Calculated properties

P on Ge's site next to Y on Ge's site in α-quartz GeO2 (space group P3121) (charge +1, spin 1/2, about C1 symmetry, nucleus: O with 1 Ge at 1.81 Å and 1 Y at 2.48 Å, with the most spin) was studied in HSE06 (remark: a lower, rearranged state exists), where its PAW-sphere p spin population of the atom equals 0.730 electrons. Within r2SCAN+rVV10, a regular aluminum–oxygen bond near the interface of SiO2 on the polar faces of Al0.25Ga0.75N (0.1 Å into the amorphous SiO2 from interface 1, the metal face, (0001), of Al0.25Ga0.75N against SiO2, total charge 0, reaction: Al-O + H2 → Al-H + H-O) (remark: one path at one site in one model; the reactants have a lower arrangement; not checked against measurements) is found to have an E_IS relative to neutral site + H2(g) of 0.07 eV.